Crystal, Space group, System, Functional, Result
monoclinic Sn2CdBeSbAs3, No. 8, ε_biax = -2.4% in the (001) plane, DFT (r2SCAN), "energy relative to the unstrained cell 8.709 meV/atom; mean in-plane stress, positive in tension -2.257 GPa"
trigonal Ta4Ba5O15, No. 164, under uniaxial strain of -1.6% in the [1-100] direction, DFT (r2SCAN), "energy relative to the unstrained cell 2.427 meV/atom; uniaxial stress, positive in tension -3.411 GPa"
L12 Pt3In, Pm-3m, +0.8% biaxial strain in the (111) plane, PET-OMAD-S (machine-learned potential), "energy relative to the unstrained cell 1.919 meV/atom; mean in-plane stress, positive in tension 2.373 GPa"
monoclinic PbBrI, No. 11, "(100) in-plane biaxial strain of +2%, no out-of-plane cell relaxation", r2SCAN+rVV10, "energy relative to the unstrained cell 3.436 meV/atom; mean in-plane stress, positive in tension 0.669 GPa"